DFT results

Within r2SCAN+rVV10, BiGeTe3 (space group P21/m, no. 11) is found to have an elastic constant (C46) of 1.6 GPa.
Within r2SCAN+U, Li4Co3V(PO4)4 (space group Pm, no. 6) is found to have an electrons per atom (filled shells, O 2p) of 5.1 and a band centre from the valence band top (filled shells, O 2p) of -5.94 eV.
Within DFT (r2SCAN), Mg14InGa (space group P4/mmm, no. 123) is found to have a quadrupole coupling size (Ga) of 5.44 MHz and a highest NQR line (Ga) of 2.72 MHz.
Ba5Ti2As6 (space group Pbam, no. 55) was studied in r2SCAN+rVV10 shifted to the HSE06 gap, where its refractive index at 589 nm (along a) equals 3.53, its refractive index at 589 nm (along b) equals 3.71 and its refractive index at 589 nm (along c) equals 3.53.
Pd6B (space group C2/c, no. 15) was studied in DFT (r2SCAN), where its electrons per atom (filled shells, Pd 4d) equals 9.3, its band centre from the Fermi level (filled shells, Pd 4d) equals -2.49 eV, its electrons per atom (filled shells, B 2p) equals 2.2 and its band centre from the Fermi level (filled shells, B 2p) equals -4.96 eV.
Within r2SCAN+rVV10, La4IrPtI2 (space group P2/m, no. 10) is found to have a plasma frequency of 2.48 eV, a rms Fermi velocity of 3.55 ×10⁵ m/s, a resistivity times mean free path of 29.8 ×10⁻¹⁶ Ω m², a lowest plasma frequency of 1.20 eV, a highest plasma frequency of 3.12 eV and a resistivity times mean free path along best axis of 18.8 ×10⁻¹⁶ Ω m².
Within DFT (r2SCAN), bcc Sn (space group Im-3m, no. 229) is found to have a plasma frequency of 11.68 eV, a rms Fermi velocity of 15.9 ×10⁵ m/s and a resistivity times mean free path of 5.85 ×10⁻¹⁶ Ω m².
TaWB2 (space group Amm2) was studied in DFT (r2SCAN), where its states at the Fermi level equals 0.33 per eV per atom.
Within DFT (r2SCAN), RbCu4P2 (space group R-3m, no. 166) is found to have a mean Bader charge (Rb) of 0.75 e, a mean Bader charge (Cu) of 0.21 e and a mean Bader charge (P) of -0.80 e.
C22H12N2 (space group P21/c, no. 14) was studied in r2SCAN+rVV10, where its field gradient Vzz (N) equals -9.75 ×10²¹ V/m², its field gradient's asymmetry (N) equals 0.29, its quadrupole coupling size (N) equals 4.82 MHz and its highest NQR line (N) equals 3.97 MHz.
Sr2Pt7AlP3 (space group I-4m2, no. 119) was studied in DFT (r2SCAN), where its energy of formation equals -1.0 eV/atom.
W8Mn (space group I4/mmm) was studied in DFT (r2SCAN), where its width of hyperbolic range equals 0.00 eV and its mean interband ε2 from 800 to 2500 nm equals 51.